Computed values

compound & case & method & remark & segregation energy from a substitutional site in bulk Cu (negative if bound) (most stable site) [eV] \\
\hline
Si-doped Σ3 (112)[11̄0] symmetric tilt grain boundary of fcc Cu & 1 solute atom per 0.63 nm² & PBEsol & the same calculation in r2SCAN missed its lab check & -0.15 \\